Computed values

compound; space group; functional; remark; result
Sr₂AlRhO₆; Fm3̄m; DFT-r2SCAN; -; "largest atomic moment 0.74 μB; magnetisation 0.00 T; size of the spin polarisation at Fermi level 0.00 %; lead of parallel spins over the best other order -13 meV per magnetic atom"
Fe₂F₅; P1̄; r2SCAN+U; the magnetic order is undecided; "largest atomic moment 4.07 μB; magnetisation 0.00 T; lead of parallel spins over the best other order -58 meV per magnetic atom"
Sr₃Ti₂O₆; Imm2; DFT-r2SCAN; the magnetic order is undecided; "largest atomic moment 0.13 μB; magnetisation 0.02 T; size of the spin polarisation at Fermi level 25 %; lead of parallel spins over the best other order 0.0 meV per magnetic atom"
LiSr2As; R3m; r2SCAN+rVV10; -; "largest atomic moment 0.06 μB; magnetisation 0.00 T; size of the spin polarisation at Fermi level 0.00 %; lead of parallel spins over the best other order -48 meV per magnetic atom"
Cu₄ZnTa₃O₁₂; R3; r2SCAN+U; -; "largest atomic moment 0.69 μB; magnetisation 0.00 T; lead of parallel spins over the best other order -7 meV per magnetic atom"
SrLaNiO4; I4mm; DFT-r2SCAN; -; "largest atomic moment 1.05 μB; magnetisation 0.00 T; size of the spin polarisation at Fermi level 0.00 %; lead of parallel spins over the best other order -5 meV per magnetic atom"
copper(II) tantalate (CuTa₂O₆); P2₁/c; r2SCAN+U; -; "largest atomic moment 0.75 μB; magnetisation 0.00 T; lead of parallel spins over the best other order -5.2 meV per magnetic atom"
Ba3SrNiO5; P4/nmm; r2SCAN+U; -; "largest atomic moment 1.62 μB; magnetisation 0.00 T; lead of parallel spins over the best other order -17 meV per magnetic atom"